r²SCAN+rVV10 run on FrLi3Te2 (C2/m) finished: Li–Te nearest-neighbor distance = 2.62 Å, minimum Li–Li interatomic distance = 2.69 Å, Fr–Li nearest-neighbor distance = 3.94 Å